{"formula": "amorphous InGaZnO4 (cooled at 270 K/ps)", "case": "24 Zn atoms, defect-free, quenched sample 1", "xc": "HSE06 on r²SCAN geometries", "remark": "such values missed their lab check; a learned potential made the glass", "all-site mean magnitude of C_Q (eQV_zz/h) for ⁶⁷Zn [MHz]": 24.7, "average absolute nuclear quadrupole coupling constant (C_Q) of ⁶⁷Zn for the 21 sites with 4-fold oxygen coordination [MHz]": 23.4}